Crystal	Symmetry	Theory	Remark	Energy of mixing from Rb2Li2SiO4 and Cs2Li2SiO4 in the P-1 structure [meV/atom]
CsRb3Li4Si2O8	P1	HSE06	doubtful: it includes the strain energy of another functional's geometry	-0.103